Simulation summary

formula & symmetry & case & theory & remark & VBM depth below vacuum [eV] \\
\hline
KAuI4 & P21/c & (001) surface, 6.8 Å film & HISS & - & 6.49 \\
AlCu$_2$InSe$_4$(100) surface & I-42m, #121 & 14.2-Å-thick slab & vdW-DF-cx & - & 4.70 \\
LiO2 & Pbca & (001) surface, 3.7 Å film & DFT (PBEsol) & - & 6.02 \\
KFeMo2O8 & P-3m1 & (10-10) surface, 4.9 Å film & HSE12 & doubtful: the run may have ended in a false, metastable or unconverged electronic or spin state & 6.55 \\
Fr$_2$S$_2$Te(110) surface & Cmc2$_1$, #36 & 19.2-Å-thick slab & r²SCAN+rVV10 & - & 3.62 \\
Li$_2$NbO$_3$(010) surface & C2/m, #12 & 4.4-Å-thick slab & r²SCAN+D3(BJ)-ATM & - & 4.94 \\
N$_2$S$_2$Sr$_5$(010) surface & C2/m, #12 & 4.9-Å-thick slab & DFT (PBEsol) & - & 3.13 \\
MoN$_3$Y(010) surface & Pmc2$_1$, #26 & 11.8-Å-thick slab & r²SCAN+D3(BJ) & - & 5.21 \\
Ba$_5$P$_4$(001) surface & Cmce, #64 & 4.2-Å-thick slab & HSE12s & - & 1.97 \\
SScSe(110) surface & C2/m, #12 & 14.5-Å-thick slab & r²SCAN+SOC & - & 4.42 \\
As$_2$BaCaCd(110) surface & Cmc2$_1$, #36 & 8.6-Å-thick slab & r2SCAN meta-GGA & - & 3.16 \\
KNa2VSe4 & I-42m & (100) surface, 3.7 Å film & r2SCAN meta-GGA & - & 5.60 \\
In$_2$N$_4$ScY(100) surface & I-4m2, #119 & 11.8-Å-thick slab & HSE06 hybrid DFT & - & 4.33 \\
AlO$_8$ScTa$_2$(100) surface & Cmmm, #65 & 9.7-Å-thick slab & HSE06 hybrid DFT & - & 7.07 \\
BGaNP(11-20) surface & P3m1, #156 & 7.9-Å-thick slab & DFT (PBEsol) & - & 5.29 \\
F$_6$Na$_2$Th(11-20) surface & P-31m, #162 & 11.3-Å-thick slab & r2SCAN meta-GGA & - & 8.46 \\